elementary step CH3CC* + * → CH2CC* + H* on Ru(0001) by r2SCAN+rVV10//rev-vdW-DF2 (remark: not checked against measurements) => ΔE of reaction with adsorbates at infinite separation 0.08 eV
the reaction BNB* → BN* + B* on Mo(110) by optB88-vdW//rev-vdW-DF2 (remark: not checked against measurements) => ΔE of reaction with adsorbates at infinite separation 0.09 eV